DFT results

When Zr4Ni2In5 (P2/m) is calculated with DFT-r2SCAN, the average interband contribution to Im(ε) in the 800–2500 nm range is 35.